DFT results

We ran r²SCAN+rVV10 on the etch step (*N)3SiF + HF(g) → (*N)2SiF2 + *NH (HF breaking the Si-N back bond, with a neighbouring group of the surface as the proton's relay) on amorphous Si$_{3}$N$_{4}$ substrate covered with NH$_{2}$ at 4.3 per nm² and NH at 4.3 per nm² (site: Si, initial bonds: F 1.61 Å, N 1.74 Å, N 1.74 Å, N 1.75 Å, bond broken: 1.74 Å, cell area: 1.16 nm²) (remark: one patch of a glass that a learned potential made; one site of one small amorphous model; the saddle covers only a later part of the step; the surface is metastable, as it has a lower form) and found that its vibrational zero-point correction to the saddle-point energy relative to the infinitely separated reactants is 0.01 eV.